* L12 ScIn$_{3}$: DFT (r2SCAN) shear modulus 24 GPa, Young's modulus 65 GPa
* Ba$_{2}$GeAs$_{2}$ (P2$_{1}$/c): DFT (r2SCAN) V/N 32 Å³ per atom
* Al$_{35}$MoN$_{36}$ (P3m1): DFT (r2SCAN) (remark: the magnetic order is undecided) maximum atomic magnetic moment μ$_{max}$ 0.49 Bohr magnetons, magnetic polarization J 0.02 T, FM stabilisation energy against the most favourable competing order 0.0 meV per magnetic atom
* KCu$_{7}$Ga$_{8}$O$_{16}$ (C2/m): DFT (r2SCAN) bulk modulus B$_{0}$ 161 GPa
* Ti$_{15}$Sn$_{8}$GeO$_{48}$ (C2): r²SCANh formation energy -2.8 eV atom⁻¹
* Pd16B3 (C2/c), (310) surface: RPBE electron work function 4.6 eV
* Tl2PbBi (P4/mmm): DFT (r2SCAN) bulk modulus B$_{0}$ 38 GPa
* (110)-oriented Ti$_{6}$CN$_{2}$ surface (P4$_{2}$/mnm): DFT (r2SCAN) (remark: on (110), with the saddle 0.98 eV below the gas) dissociative adsorption barrier of gas-phase NH$_{3}$ (r2SCAN) 0.00 eV
* Zr$_{15}$IrO$_{32}$ (P1): DFT (r2SCAN) density 6.09 g/cm³, formation energy with respect to competing phases 37 meV per atom, atomisation energy per atom 7.35 eV atom⁻¹
* Y4TeS2 (R-3m): r²SCAN+D4 (remark: the magnetic order is undecided) net magnetization 0.0 μB per atom
* Pr4Rh3Cu (Pmm2): r²SCAN+rVV10, from the Fermi surface average plasma frequency ω$_{p}$ 3.80 eV
* Bi7Al8Mo(BO3)16 (C2), (11-1) surface: DFT (r2SCAN) (remark: may be polar) surface energy per unit area 0.9 J/m²